Simulation summary

At the DFT-r2SCAN level, ScPd2Zn9 (space group R-3m) shows a ⟨q_Bader⟩(Sc) of 1.55 e, a ⟨q_Bader⟩(Pd) of -0.44 e and a ⟨q_Bader⟩(Zn) of -0.07 e.
At the DFT-r2SCAN level, tetragonal TaIr5Al4 (space group P4/mmm) shows a density of states at the Fermi energy of 0.17 per eV per atom.
According to r2SCAN+rVV10, monoclinic KLiMgBr4 (space group P21/m) has an E above hull of 78 meV per atom, a cohesive energy (E_coh) of 3.20 eV/atom and a calculated density of 3.14 g cm⁻³.
At the DFT-r2SCAN level, Ca2AgSi2 (space group C2/m) shows a ħω_p (intraband, unscreened) of 3.17 eV, a smallest eigenvalue of the unscreened plasma frequency tensor of 2.23 eV, a lowest plasmon energy of 13.39 eV, a solar absorptance α_s (opaque) of 57 %, a visible light transmission (VLT) through a 10 nm film of 31 % and a hyperbolic window width of 0.05 eV.
According to DFT-r2SCAN, orthorhombic Mg2Pd3Cu3 (space group Pmmm) has an avg. Im ε_inter for λ from 800 to 2500 nm of 38.
According to DFT-r2SCAN, MgHfIrGa (space group F-43m) has a ⟨q_Bader⟩(Mg) of 1.61 e, a ⟨q_Bader⟩(Hf) of 1.53 e, a ⟨q_Bader⟩(Ir) of -2.44 e and a ⟨q_Bader⟩(Ga) of -0.70 e.
At the DFT-r2SCAN level, tetragonal Y2RhAu3Ga4 (space group P-4m2) shows a hyperbolic window width of 0.00 eV and an avg. Im ε_inter for λ from 800 to 2500 nm of 32.
At the DFT-r2SCAN level, triclinic Li6Zr6HCl18 (space group P1) shows a hole effective mass along [100] of 18 m0.
At the DFT-r2SCAN level, tetragonal ordered Y3In0.25Al1.75 (space group I4/mcm) (remark: metallic, and in good metals electrons carry most of the heat) shows a B/G of 1.45, a longitudinal wave velocity of 5.17 km/s, a shear-wave speed c_s of 3.10 km/s, an average elastic wave velocity v_m of 3.43 km/s, a θ_D of 341 K and a minimum lattice thermal conductivity κ_min of 0.71 W/mK.
According to r2SCAN+rVV10, tetragonal AgAu2GaTe4 (space group I-42m) has a ρλ figure of merit along the worst transport axis of 26.7 ×10⁻¹⁶ Ω m².
According to DFT-r2SCAN, Ca2CuAu4Si3 (space group P-4m2) has a ρλ figure of merit along the worst transport axis of 25.5 ×10⁻¹⁶ Ω m².
At the r2SCAN+rVV10 level, monoclinic Rb3LaAc2Se6 (space group C2/m) shows a minimum lanthanum–selenium bond distance d_min of 3.04 Å, a minimum actinium–selenium bond distance d_min of 3.11 Å and a minimum rubidium–selenium bond distance d_min of 3.46 Å.